compound & method & remark & 200 °C forward rate constant, log10(k/s⁻¹) & 300 °C forward rate constant, log10(k/s⁻¹) & 400 °C forward rate constant, log10(k/s⁻¹) & log10 of the site-normalized backward rate constant in s⁻¹ at unit coverages, 300 °C \\
\hline
surface reaction cyclo[C(CCH)CCHCHCH](ads) → cyclo[C(CCH)CCCHCH](ads) + H(ads) on Ir(211) & harmonic transition-state theory on optB88-vdW//rev-vdW-DF2 & the same calculation in rev-vdW-DF2 missed its lab check on barriers & 2.9 & 4.9 & 6.3 & 5.9 \\